Computed values

HSE06-D3(BJ)//r²SCAN+rVV10 gives the reaction O-H* + SiH2Cl2 → O-SiH2Cl* + HCl (first ligand exchange) on (OH + H)/Si(100)-(2×1) at one pair per dimer with all OH along the same edge of the row (1.18 nm² supercell) (remark: its k-points omit Γ, so the gap may be too wide) a lowest unoccupied level of the slab (after the step, with any gaseous product gone, relative to vacuum) of -3.31 eV.